initially clean Mo(100) with 15.2 N atoms added per nm², recoil ejection of N from the surface, outermost N atom with 3 N-Mo bonds to the surface, 8.299 eV recoil along the outward surface normal, 0.79 nm² cell, 0 K, single trajectory | r²SCAN molecular dynamics | potential energy change ΔV at 5.23 fs along the trajectory: 1.86 eV | potential energy change ΔV at 11.76 fs along the trajectory: 5.06 eV | potential energy change ΔV at 21.47 fs along the trajectory: 6.75 eV | potential energy change ΔV at 32.94 fs along the trajectory: 7.34 eV | potential energy change ΔV at 52.46 fs along the trajectory: 7.64 eV
Si(100)-(2×1):F with one F per dimer Si atom, one impact of a neutral 75 eV Ar atom, perpendicular impact 0.1 Å from the topmost atom (F), trajectory 0.11 Å from F at +1.5 Å relative to the top and 0.60 Å from Si at the top, substrate T = 0 K, depth referenced to the highest host atom, negative values above it | r²SCAN molecular dynamics (remark: one trajectory, not a mean) | potential energy change ΔV at 0.7 fs along the trajectory: -0.01 eV | potential energy change ΔV at 4.1 fs along the trajectory: 0.14 eV | potential energy change ΔV at 7.5 fs along the trajectory: 2.16 eV | potential energy change ΔV at 11.1 fs along the trajectory: 15.23 eV | potential energy change ΔV at 14.5 fs along the trajectory: 31.29 eV | potential energy change ΔV at 16.4 fs along the trajectory: 31.52 eV
fluorinated monoclinic ZrO2(-111), with 18.0 F per nm², recoil ejection of ZrF from the surface, kick along the outward normal to the group ZrF as a whole with ligands that it shared with its neighbours, which has 3 Zr-O, 3 Zr-F and 1 F-Zr bonds to the surface and whose Zr lies 2.30 Å below the highest atom, 1.33 nm² cell at 0 K, one trajectory after a recoil of 17.5 eV | r²SCAN molecular dynamics (remark: may be off, as the trajectory didn't conserve energy well) | potential energy change ΔV at 94.34 fs along the trajectory: 8.93 eV | potential energy change ΔV at 121.93 fs along the trajectory: 10.24 eV | potential energy change ΔV at 156.41 fs along the trajectory: 10.23 eV | potential energy change ΔV at 216.1 fs along the trajectory: 10.27 eV | potential energy change ΔV at 278.72 fs along the trajectory: 10.61 eV | potential energy change ΔV at 326.72 fs along the trajectory: 10.53 eV
a-HfO$_{2}$ with 6.7 OH nm⁻², recoil ejection of O from the surface, 12.65 eV O recoil perpendicular to and away from the surface, site 3.17 Å below the outermost atom, 3 O–Hf surface bonds, cell area 1.19 nm², 0 K, one run | r²SCAN molecular dynamics (remark: a learned potential made the glass) | potential energy change ΔV at 43.98 fs along the trajectory: 9.04 eV | potential energy change ΔV at 52.97 fs along the trajectory: 9.12 eV | potential energy change ΔV at 61.97 fs along the trajectory: 9.42 eV | potential energy change ΔV at 72.47 fs along the trajectory: 9.67 eV | potential energy change ΔV at 82.97 fs along the trajectory: 9.82 eV
free sheet of graphene, one impact of a neutral 50 eV Ar atom, incident along the normal, on a line that passes 0.76 Å from C at the top and 0.86 Å from C at the top, slab at 0 K, depths below the host's highest atom, negative above it | r²SCAN molecular dynamics (remark: one trajectory, not a mean) | potential energy change ΔV at 0.8 fs along the trajectory: -0.03 eV | potential energy change ΔV at 5 fs along the trajectory: 0.29 eV | potential energy change ΔV at 9.2 fs along the trajectory: 2.87 eV | potential energy change ΔV at 13.7 fs along the trajectory: 12.52 eV | potential energy change ΔV at 18 fs along the trajectory: 22.36 eV | potential energy change ΔV at 19.3 fs along the trajectory: 23.64 eV
clean Cu(111) surface, one impact of a neutral 50 eV Ar atom, target at 0 K, bombarded at 30° to the normal, line of incidence 0.44 and 1.77 Å from two Cu atoms in the top surface plane, depth zero at the highest host atom, negative on the vacuum side | r²SCAN molecular dynamics (remark: one trajectory, not a mean) | potential energy change ΔV at 23.6 fs along the trajectory: 26.62 eV | potential energy change ΔV at 32.6 fs along the trajectory: 8.23 eV | potential energy change ΔV at 48.4 fs along the trajectory: 10.64 eV | potential energy change ΔV at 64.5 fs along the trajectory: 16.64 eV | potential energy change ΔV at 72.5 fs along the trajectory: 16.14 eV | potential energy change ΔV at 88.5 fs along the trajectory: 18.95 eV
unsupported monolayer h-BN, one impact of a neutral 15 eV Ar atom, 0° incidence (along the surface normal), flight line 0.71 Å from B and 0.73 Å from N in the top plane, slab temperature 0 K, depth = distance below the highest host atom, negative if above | r²SCAN molecular dynamics (remark: one trajectory, not a mean) | potential energy change ΔV at 95.3 fs along the trajectory: 7.43 eV | potential energy change ΔV at 122.4 fs along the trajectory: 6.04 eV | potential energy change ΔV at 164.3 fs along the trajectory: 5.38 eV
β-Si3N4(0001) with 6.0 NH2 and 6.0 NH per nm², after 4.0 exchanges per nm² of NH2 for F, one impact of a neutral 25 eV Ar atom, incident along the normal, aimed at a point 0.1 Å from the highest Si atom, on a line that passes 0.54 Å from H 0.8 Å above the top and 0.95 Å from N at the top, slab at 0 K, depths below the host's highest atom, negative above it | r²SCAN molecular dynamics (remark: the total energy wasn't well conserved; one trajectory, not a mean) | potential energy change ΔV at 45.4 fs along the trajectory: 14.33 eV | potential energy change ΔV at 46.9 fs along the trajectory: 14.93 eV | potential energy change ΔV at 86.9 fs along the trajectory: 11.94 eV | potential energy change ΔV at 102.6 fs along the trajectory: 11.84 eV | potential energy change ΔV at 117 fs along the trajectory: 9.41 eV | potential energy change ΔV at 144 fs along the trajectory: 9.08 eV
clean Ru(0001) surface, one impact of a neutral 25 eV Cl atom, incidence: normal, impact parameters: 0.77 Å (first-layer Ru) and 1.30 Å (Ru, 2.0 Å deep), slab temperature: 0 K, depth origin: topmost host atom, positive downward | r²SCAN molecular dynamics (remark: one trajectory, not a mean) | potential energy change ΔV at 114.4 fs along the trajectory: 10.99 eV | potential energy change ΔV at 156.4 fs along the trajectory: 7.77 eV
bare α-Al$_{2}$O$_{3}$ (0001) slab, one impact of a neutral 50 eV Ar atom, incident along the normal, aimed at a point 0.1 Å from the highest Al atom, on a line that passes 0.10 Å from Al at the top and 1.61 Å from O 0.1 Å below the top, slab at 0 K, depths below the host's highest atom, negative above it | r²SCAN molecular dynamics (remark: one trajectory, not a mean) | potential energy change ΔV at 52.3 fs along the trajectory: 21.62 eV | potential energy change ΔV at 75.3 fs along the trajectory: 17.95 eV | potential energy change ΔV at 94.5 fs along the trajectory: 14.47 eV | potential energy change ΔV at 112.3 fs along the trajectory: 16.11 eV | potential energy change ΔV at 129.6 fs along the trajectory: 13.00 eV | potential energy change ΔV at 171.8 fs along the trajectory: 11.75 eV
zinc-blende ZnS(110), with one H2S for each top Zn, a third of them split into SH and H, recoil ejection of Zn(SH) from the surface, 10.83 eV center-of-mass recoil of Zn(SH) along the outward normal, with its Zn atom 2.71 Å below the highest atom and 3 Zn-S bonds to the substrate, cell area 1.22 nm², T = 0 K, one trajectory | r²SCAN molecular dynamics | potential energy change ΔV at 12.85 fs along the trajectory: 0.53 eV | potential energy change ΔV at 22.99 fs along the trajectory: 1.25 eV | potential energy change ΔV at 35.73 fs along the trajectory: 2.22 eV | potential energy change ΔV at 48.92 fs along the trajectory: 3.15 eV | potential energy change ΔV at 62.12 fs along the trajectory: 3.90 eV | potential energy change ΔV at 77.52 fs along the trajectory: 4.65 eV
clean (100) surface of TiN, one impact of a neutral 5 eV H atom, normal incidence, aimed 0.1 Å from the highest Ti atom, along a line passing 0.10 Å from Ti 0.2 Å below the top and 0.10 Å from N 2.2 Å below the top, slab at 0 K, depths measured down from the host's highest atom, negative above it | r²SCAN molecular dynamics (remark: one trajectory, not a mean; leaves out the loss to the electrons, which may be larger) | potential energy change ΔV at 11 fs along the trajectory: -1.11 eV | potential energy change ΔV at 52.2 fs along the trajectory: 0.14 eV